| compound | system | theory | remark | electronic energy ΔE of the prereaction complex referenced to the free reactants [kJ mol⁻¹] | electronic energy of the first saddle point (Si–O bond making with H transfer) relative to the separated-reactant asymptote [kJ mol⁻¹] | electronic energy of the intermediate relative to the separated reactants (with the bond whole) [kJ/mol] | electronic energy of the second transition state relative to the separated reactants (Ge-O forms, Ge-Si breaks, O-O breaks and H transfer) [kJ/mol] | electronic energy change from the isolated reactants to the product complex [kJ mol⁻¹] |
|---|---|---|---|---|---|---|---|---|
| Ge-Si oxidation reaction of Ge(SiH3)2F-SiH3 (a molecular model of SiGe) with aqueous peroxyacetic acid | 3 further explicit waters, etchant at 1 mol/L, multistep oxidation | ωB97M-V/SMD//B3LYP-D4 | this method missed its lab check | -46.0 | 12.0 | 9.9 | 25.5 | -495.0 |